Calculations on Mg(Zn) (site 1 of 3) in monoclinic Zn3CdSe4 (Cm) (1 of 12 replaced) with HSE06 hybrid DFT (remark: doubtful: it includes the strain energy of another functional's geometry) yield a substitution energy of -1.08 eV.
Calculations on Xe(i)× in orthorhombic ZrSc2O (Cmmm) (vs. pure elements, 36 atoms/cell) with r2SCAN+rVV10 yield a defect formation energy of 7.38 eV.
Calculations on a tetragonal InNb8(110) slab (I4/mmm) (13.9 Å thick) with r2SCAN+rVV10 yield a work function of 4.63 eV.
With r2SCAN0, we obtain for a neutral S vacancy (site 1 of 8) in Ti2SnPtS8 (P3m1) (36-atom cell) (remark: doubtful: the k-mesh, or the interpolation on it, may be too coarse) a net spin moment of the cell of 0.500 μB and a largest spin moment on one atom of 0.141 μB.
With DFT-LDA, we obtain for Ni(Br)× in tetragonal NiCsC2N2Br (I4/mmm) (vs. pure elements, 28 atoms/cell) (remark: doubtful: it includes the strain energy of another functional's geometry) a defect formation energy of 5.56 eV.
With SevenNet-0 (machine-learned potential), we obtain for Al(Zn) (site 2 of 3) in monoclinic Zn3Cd3S2Se4 (Cm) (1 of 9 replaced) a substitution energy of -0.57 eV.
Calculations on the (100) surface of CaPd2In7 (I4/mmm) (6.9 Å film) with DFT (PBEsol) yield a work function of 3.99 eV.
With MACE-MPA-0 (machine-learned potential), we obtain for Zn substituting for Si in NiSi (Pmmn) (1 in 16) (remark: doubtful) a substitution energy of 0.79 eV.
With DFT (PBEsol), we obtain for Sc(Ca) in brownmillerite Al2Ca2O5 (1 of 8 replaced) a net spin moment of the cell of 1 μB and a largest spin moment on one atom of 0.296 μB.
With SevenNet-l3i5 (machine-learned potential), we obtain for TiV3 (P4/nmm) a lowest optical phonon at the zone centre (negative if imaginary) of 48.89 cm⁻¹.
With DFT-LDA, we obtain for an orthorhombic PtRh5Cr6(001) slab (Immm) (11.2 Å thick) (remark: doubtful: the cells may be in different spin or electronic states, so their differences needn't come from the stated change) a net moment of 0.29 μB/atom.
With DFT (PBEsol), we obtain for As substituting for Se (next to 2 Mg and 2 Zn) in Mg3Zn3S4Se2 (Cm) (1 in 6) a net spin moment of the cell of 1 μB and a largest spin moment on one atom of 0.336 μB.